Crystal & Space group & Case & Theory & Isotropic ¹⁷O hyperfine coupling a [MHz] & Axial ¹⁷O hyperfine coupling b (A∥ = a + 2b) [MHz] & Quadrupole coupling eQVzz/h of ¹⁷O [MHz] & Field-gradient asymmetry η & Net spin on the atom (in its Voronoi cell) [electrons] & Net p spin on the atom (in its PAW sphere) [electrons] \\
\hline
bixbyite In2O3 & Ia-3 & Mo on In's site next to Si on In's site, charge +2, spin 1, on the In site with 6 O at a mean 2.19 Å and the In site with 6 O at a mean 2.19 Å, about C1 symmetry, nucleus: O with 1 Mo at 1.92 Å and 2 In at 2.14 to 2.17 Å, 1.92 Å from the atom with the most spin & HSE & 0.04 & -5.01 & 4.85 & 0.48 & 0.064 & 0.021 \\